Computed values

hydroxyl-covered monoclinic HfO2(001) with a bridging OH density of 7.6 × 10¹⁴ cm⁻², surface Hf atom (bonded to 6 O, and to F of the adsorbate; 1.1 Å below the adsorbate-free surface's top heavy atom) beside intact adsorbed XeF2, coverage 0.95 per nm² | HSE06 ΔSCF on r2SCAN+rVV10 geometries (remark: its lab check passed, but had no case like this; at best metastable, as a reacted form is lower; less sure for a transition metal in a compound) | binding energy offset of the hafnium 4f7/2 photoemission peak from the substrate's own peak: 0.05 eV